First-principles data

* K2PdCl4F2 (I4/mmm): r2SCAN volume per atom 23 Å^3/atom
* La3Al3Sn2 intermetallic (Cmcm, No. 63): r2SCAN interband contribution to ε2 at 3 eV 14, interband contribution to ε2 at 5 eV 8.3
* La5Ti5O17 (Pnnm): r²SCAN+U magnetic polarization J 0.034 T, spin polarization at the Fermi level 91 %
* C6H16N2O6P2Pb (C2/c, No. 15): r²SCAN+rVV10 hull distance 126 meV/atom, cohesive energy (E_coh) 4.35 eV/atom, density 2.68 g/cm^3, formation energy with SOC -0.685 eV/atom
* AgAl3 (R-3m): r2SCAN Ag 4d contribution to N(EF) in states per eV per Ag atom 0.058, Al 3p contribution to N(EF) in states per eV per Al atom 0.24
* Sr3Cu2Al7 intermetallic (R-3m, No. 166): r2SCAN electric field gradient (EFG) Vzz at copper nuclei -1.03 ×10²¹ V/m², asymmetry parameter of the electric field gradient at Cu 0.00, size of the Cu NMR quadrupolar coupling CQ 5.48 MHz, maximum copper nuclear quadrupole resonance (NQR) frequency 2.74 MHz
* U2N2S (P-3m1): r2SCAN electric field gradient (EFG) Vzz at nitrogen nuclei -0.29 ×10²¹ V/m², asymmetry parameter of the electric field gradient at N 0.00, size of the N NMR quadrupolar coupling CQ 0.142 MHz, maximum nitrogen nuclear quadrupole resonance (NQR) frequency 0.106 MHz, electric field gradient (EFG) Vzz at sulfur nuclei 0.88 ×10²¹ V/m², asymmetry parameter of the electric field gradient at S 0.00
* KGaGe2F8 (P-1): r²SCAN+rVV10 shifted to the HSE06 gap photon energy at which the direct absorption coefficient reaches 1 μm⁻¹ 5.52 eV, computed absorption onset energy minus bandgap 0.23 eV, photon energy at which the direct absorption coefficient reaches 10 μm⁻¹ 5.64 eV, absorption coefficient at 589 nm from direct transitions 0.00 per μm, η_max of an ideal 0.5 μm thick solar cell (direct transitions only) 0.0 %
* Tutton salt (NH4)2Be2NiF8·6H2O: HSE06 largest unsigned sphere-projected magnetic moment among nickel sites 1.74 μ_B
* ScAgAu2Zn2 intermetallic (P-3m1, No. 164): r2SCAN electric field gradient (EFG) Vzz at scandium nuclei -1.70 ×10²¹ V/m², asymmetry parameter of the electric field gradient at Sc 0.00, size of the Sc NMR quadrupolar coupling CQ 9.04 MHz, maximum scandium nuclear quadrupole resonance (NQR) frequency 1.94 MHz, electric field gradient (EFG) Vzz at silver nuclei 1.35 ×10²¹ V/m², asymmetry parameter of the electric field gradient at Ag 0.00
* Fe3Co intermetallic (Pmma, No. 51): r2SCAN colour parameter L* 78, CIE 1976 a* coordinate 1, color parameter b* 2, metric chroma C*ab 2
* TaMnRhPt intermetallic (Pmmm, No. 47): r2SCAN site-resolved magnetic moment (Ta) -0.47 μ_B, site-resolved magnetic moment (Mn) 3.38 μ_B, site-resolved magnetic moment (Rh) 0.16 μ_B, site-resolved magnetic moment (Pt) 0.07 μ_B